{"formula": "trigonal CdZn2SSe2", "sg": "P3m1, No. 156", "case": "at 1 GPa", "xc": "vdW-DF-cx", "calculated band gap [eV]": 1.13}
{"formula": "rhombohedral Tl3SbS3", "sg": "R3m, No. 160", "case": "+2.25% uniaxial strain along [11-20], other dimensions held", "xc": "DFT (r2SCAN)", "lowest optical phonon at the zone centre (negative if imaginary) [cm⁻¹]": 28.17, "mean electronic relative permittivity": 7.970, "long-wavelength refractive index (mean over directions)": 2.823}
{"formula": "NbS2", "case": "sheet, +1.5% uniaxial strain in its plane, at right angles to a shortest lattice vector", "xc": "DFT (LDA)", "work function [eV]": 6.40}
{"formula": "GaAlP2", "sg": "Cm", "case": "+0.8% biaxial strain in the (001) plane", "xc": "DFT-PBEsol", "lattice constant a [Å]": 12.89, "lattice constant b [Å]": 3.891, "lattice constant c [Å]": 6.644, "density [g/cm³]": 3.215, "mean distance to the nearest neighbour [Å]": 2.366, "shortest distance from Ga to its first shell of neighbours [Å]": 2.362}